Computed values

## reaction N2H4* → 2 NH2* on Ru(0001) precovered with 1.9 chd per nm², 1.59 nm² cell, chd: 1,3-cyclohexadiene
rev-vdW-DF2 results
dTS(N–N) of the breaking bond: 1.82 angstrom
magnitude of the imaginary frequency at the transition state in the rigid-slab approximation: 443 cm⁻¹
net Bader charge of the adsorbate at the transition state: -0.11 e
zero-point energy correction to the forward activation energy: -0.09 eV

## elementary step N₂O* → NO* + N* on (CH₃)₃CN-covered Mo(110) with 2.9 preadsorbed (CH₃)₃CN per nm², in-plane cell area 1.75 nm²
rev-vdW-DF2 results
dTS(N–N) of the breaking bond: 1.59 angstrom
magnitude of the imaginary frequency at the transition state in the rigid-slab approximation: 205 cm⁻¹
net Bader charge of the adsorbate at the transition state: -1.55 e
zero-point energy correction to the forward activation energy: -0.03 eV

## N₂O* → NO* + N* on Pt(111)
rev-vdW-DF2 results
remark: an earlier saddle may be higher
dTS(N–N) of the breaking bond: 1.92 angstrom
magnitude of the imaginary frequency at the transition state in the rigid-slab approximation: 37 cm⁻¹
net Bader charge of the adsorbate at the transition state: -0.48 e
zero-point energy correction to the forward activation energy: -0.05 eV